Crystal & Space group & System & Functional & Remark & Result & measured \\
\hline
W$_{2}$CuTbO$_{8}$ & #2 & interstitial zinc atom & the study of a defect (r2SCAN, against HSE06's band edges) & - & defect's formation energy in mid-gap, under the growth that favours it 2.62 eV; interstitial's formation energy in mid-gap, from its element 0.56 eV & - \\
GaY$_{3}$O & #62 & - & r2SCAN+rVV10 & - & largest atomic moment 0.13 μB; magnetisation 0.14 T; size of the spin polarisation at Fermi level 31 % & - \\
SnCdTl$_{2}$Te$_{4}$ & #121 & neutral tellurium monovacancy & r2SCAN+rVV10 & - & change of the net moment by a vacancy 0.00 μB & - \\
Ga$_{8}$PbSi$_{7}$O$_{28}$ & #1 & - & DFT-HSE06 & - & computed band gap 4.27 eV & - \\
Zr$_{2}$MgN & #166 & interstitial oxygen atom & DFT-PBEsol & - & binding energy of one added O atom 4.69 eV; volume that one added O atom takes up -6.2 Å³; change of the cell's net moment with one O atom added 0.00 μB & - \\
BiAs$_{2}$S$_{4}$ & #1 & - & DFT-HSE06 & - & computed least direct gap 1.95 eV & - \\
Au$_{7}$SrBa$_{12}$(3-1-21) slab & #148 & - & DFT-r2SCAN & - & surface energy 0.37 J/m2 & - \\
xenotime-type scandium arsenate & - & - & derived from a search for surface states (r2SCAN) & - & share of the crystal's semilocal gap that the face keeps 91 % & - \\
Sc6CdTe2 & P-62m & - & r2SCAN+rVV10 & - & shear modulus 44 GPa; Young's modulus 111 GPa & - \\
Ni$_{5}$Co$_{5}$Fe$_{2}$ & #25 & - & DFT-r2SCAN & - & volume 10.8 Å³/atom & - \\
Be$_{2}$AuTi$_{2}$(211) slab & #127 & - & DFT-r2SCAN & - & surface energy 2.36 J/m2 & - \\
TbRh2Si2 & I4/mmm, tetragonal & - & DFT-r2SCAN & - & formation energy -1.20 eV/atom & - \\
Fe$_{4}$Ta$_{4}$Si$_{7}$(301) slab & #139 & - & DFT-r2SCAN & - & work function 4.62 eV & - \\
Sc$_{5}$GeSe$_{5}$(010) slab & #12 & - & DFT-r2SCAN & - & work function 3.82 eV & - \\
Cs$_{10}$As$_{2}$S$_{8}$ICl$_{3}$ & #8 & - & HSEsol & - & formation energy -1.29 eV/atom & - \\
VB$_{3}$ & #12 & dilute Sc solute & DFT-r2SCAN & - & heat of solution of Sc on V's site -0.37 eV; heat of solution of Sc on V's site at saturation 2.61 eV; change of volume by one atom of Sc on V's site 6.6 Å³ & - \\
2H-AgGaO2 & P63/mmc & - & DFT-HSE06 & - & computed least direct gap 3.47 eV; computed band gap with spin-orbit coupling 2.08 eV & AgGaO2 (α, delafossite, R-3m): band gap = 2.38 eV; AgGaO2 (β, cristobalite structure, Pna21): band gap = 2.18 eV \\
Pd$_{6}$UY(113) slab & #123 & - & DFT-r2SCAN & - & work function 3.87 eV & - \\
Sc$_{15}$Mg$_{8}$BiO$_{32}$ & #166 & - & r2SCAN0 & - & volume 12.0 Å³/atom & - \\
Mg8MnIn7F40 & C2 & - & DFT-r2SCAN & - & formation energy -3.22 eV/atom & - \\
W$_{2}$Zr(311) slab & #227 & - & DFT-r2SCAN & - & surface energy 3.12 J/m2 & - \\
BiNiMn & #216 & - & DFT-r2SCAN & another defect is cheaper & energy of the cheapest swap of two unlike atoms 1.94 eV & - \\
TiP-type HfP & P63/mmc & - & DFT-r2SCAN & - & net magnetic moment 0.00 μB/atom & - \\
MgZrN2 & P63/mmc & - & DFT-r2SCAN & - & density 5.24 g/cm³; energy above competing phases 202 meV/atom; cohesive energy 5.65 eV/atom & - \\